{"formula": "LiAgFeF4", "sg": "Pc", "xc": "PBE+U", "E_form [eV per atom]": -2.32}
{"formula": "In7Sb", "sg": "#187", "xc": "PBE+D3", "remark": "doubtful", "electronic density of states near the Fermi level (within about 0.2 eV) [states/eV per atom]": 0.509}
{"formula": "Sc3GaO6", "sg": "#146", "case": "on the lattice of In3GaO6", "xc": "optB88-vdW", "calculated E_g^dir [eV]": 4.118}
{"formula": "Zn3S2Te", "sg": "#119", "xc": "r2SCAN+D3(BJ)", "softest optical mode frequency at q = 0 (negative if unstable) [cm⁻¹]": 62.44}
{"formula": "Cu2Ti3TeP6O24", "sg": "#146", "case": "+3% biaxial strain in the (0001) plane, other dimensions held", "xc": "PBE0+D3(BJ)", "calculated E_gap [eV]": 3.12}
{"formula": "Ga2AlBN4", "sg": "P3m1", "xc": "PET-OMAD-S (machine-learned potential)", "incompressibility [GPa]": 211}
{"formula": "ScInO3", "sg": "P63/mmc", "case": "+1.5% biaxial strain in the (10-10) plane", "xc": "CHGNet 0.3.0 (machine-learned potential)", "total energy per atom referenced to zero strain [meV/atom]": 2.947, "average in-plane normal stress (+ tensile, − compressive) [GPa]": 2.417}
{"formula": "PbSn", "sg": "#166", "case": "started as R3m", "xc": "WC", "remark": "doubtful", "electronic density of states near the Fermi level (within about 0.2 eV) [states/eV per atom]": 0.510, "mean carrier speed at the Fermi energy [10⁵ m/s]": 15.17}